Calculated properties

With r²SCAN+rVV10, we obtain for KNaAuSb in Pmmn a modulus of rigidity of 11 GPa and a Young's modulus E of 29 GPa.
Calculations on Ni3PdIn4 in P-6m2 with r²SCAN+rVV10 yield a modulus of rigidity of 55 GPa and a Young's modulus E of 144 GPa.
With r²SCAN+rVV10, we obtain for GeSb in C2/m a modulus of rigidity of 23 GPa and a Young's modulus E of 55 GPa.
Calculations on α-palladium dichloride in Pnnm with r2SCAN yield a modulus of rigidity of 7 GPa and a Young's modulus E of 18 GPa.
With r²SCAN+rVV10, we obtain for LuYAsTe in R3m a modulus of rigidity of 50 GPa and a Young's modulus E of 123 GPa.
Calculations on Ta4As3 in C2/m with r²SCAN+rVV10 yield a modulus of rigidity of 63 GPa and a Young's modulus E of 159 GPa.
With r²SCAN+rVV10, we obtain for TiWO4 in C2/m a modulus of rigidity of 108 GPa and a Young's modulus E of 281 GPa.
With r²SCAN+rVV10, we obtain for Cs2Tl2PtSn2Te9 in Fmmm a modulus of rigidity of 13 GPa and a Young's modulus E of 34 GPa.
Calculations on ordered KGa0.5Al0.5O2 in Pbca with r2SCAN yield a modulus of rigidity of 38 GPa and a Young's modulus E of 96 GPa.
With r2SCAN, we obtain for In2B3Se3 in P-1 a modulus of rigidity of 7 GPa and a Young's modulus E of 17 GPa.
With r²SCAN+rVV10, we obtain for orthorhombic magnesium germanium nitride a modulus of rigidity of 91 GPa and a Young's modulus E of 231 GPa.
With r²SCAN+rVV10, we obtain for Cu2Ga4Te7 in C2 a modulus of rigidity of 25 GPa and a Young's modulus E of 63 GPa.
Calculations on Sb2O2BrF in P-1 with r²SCAN+rVV10 yield a modulus of rigidity of 11 GPa and a Young's modulus E of 29 GPa.
Calculations on TlSbO3 in P6_322 with r²SCAN+rVV10 yield a modulus of rigidity of 26 GPa and a Young's modulus E of 65 GPa.
With r2SCAN, we obtain for ZnIn3SnP5 in C222 a modulus of rigidity of 37 GPa and a Young's modulus E of 95 GPa.
Calculations on SrAgHfTaO6 in P21 with r2SCAN yield a modulus of rigidity of 81 GPa and a Young's modulus E of 209 GPa.
With r2SCAN, we obtain for PtGe2S in P2_1/c a modulus of rigidity of 50 GPa and a Young's modulus E of 129 GPa.
With r²SCAN+rVV10, we obtain for Sn2Sb in R-3m a modulus of rigidity of 22 GPa and a Young's modulus E of 56 GPa.
With r2SCAN, we obtain for Ni7O8 in Fm-3m a modulus of rigidity of 95 GPa and a Young's modulus E of 244 GPa.
Calculations on Nd2BiTe4 in Imma with r²SCAN+rVV10 yield a modulus of rigidity of 18 GPa and a Young's modulus E of 46 GPa.
With r2SCAN, we obtain for FeNi2Pt in P4/mmm a modulus of rigidity of 107 GPa and a Young's modulus E of 276 GPa.
With r²SCAN+rVV10, we obtain for YAl3N4 in Cm a modulus of rigidity of 63 GPa and a Young's modulus E of 167 GPa.
Calculations on TiTc2Al in Fm-3m with r2SCAN yield a modulus of rigidity of 64 GPa and a Young's modulus E of 174 GPa.
With PBEsol, we obtain for Hf3Be4C5 in R-3m a modulus of rigidity of 202 GPa and a Young's modulus E of 469 GPa.